DFT results

[r²SCAN] triclinic Zr₃₁CrO₁₅N₃₃ in P1: calculated min. direct gap = 0.49 eV
[r²SCAN] orthorhombic AlRuReSi₂ in Cmcm, Hᵢ defect (remark: may include the filling of a band): E_b of one added H atom = -1.40 eV
[r²SCAN] Al8Mo11ReN24 in Pmm2: incompressibility = 286 GPa
[r²SCAN] orthorhombic AlTmO₃ in Pnma: ΔE_f = -3.70 eV/atom